DFT results

We ran r²SCAN, static, by perturbation theory on HgBeS2 in I-42d, #122 and found that its maximum static SHG coefficient for parallel polarizations is 29.65 pm/V and its static Kurtz–Perry effective NLO coefficient dKP is 21.70 pm/V. When Pb(HCO2)2 in P212121 is calculated with r²SCAN, static, by perturbation theory, the maximum static SHG coefficient for parallel polarizations is 0.16 pm/V and the static Kurtz–Perry effective NLO coefficient dKP is 0.12 pm/V. We ran r²SCAN, static, by perturbation theory on ZnAlAsSe in R3m and found that its maximum static SHG coefficient for parallel polarizations is 30.61 pm/V and its static Kurtz–Perry effective NLO coefficient dKP is 22.12 pm/V. When ZnC3O3N5H5 in Cc, #9 is calculated with r²SCAN, static, by perturbation theory, the maximum static SHG coefficient for parallel polarizations is 3.19 pm/V and the static Kurtz–Perry effective NLO coefficient dKP is 2.041 pm/V. We ran r²SCAN, static, by perturbation theory on K2GeF6 in P63mc and found that its maximum static SHG coefficient for parallel polarizations is 0.08 pm/V and its static Kurtz–Perry effective NLO coefficient dKP is 0.0713 pm/V. We ran r²SCAN, static, by perturbation theory on α-Bi2O2(SeO3) in Aem2, #39 and found that its maximum static SHG coefficient for parallel polarizations is 2.11 pm/V and its static Kurtz–Perry effective NLO coefficient dKP is 1.25 pm/V. We ran r²SCAN, static, by perturbation theory on Ag2SiO3 in P212121 and found that its maximum static SHG coefficient for parallel polarizations is 0.29 pm/V and its static Kurtz–Perry effective NLO coefficient dKP is 0.21 pm/V. When Ba3Y4O9 in R32, #155 is calculated with r²SCAN, static, by perturbation theory, the maximum static SHG coefficient for parallel polarizations is 0.41 pm/V and the static Kurtz–Perry effective NLO coefficient dKP is 0.281 pm/V.